Compound & Space group & Functional & Remark & ω_max(Γ) [cm⁻¹] \\
\hline
GeSi5 & Imm2, #44 & DFT-PBEsol & without LO-TO splitting & 499 \\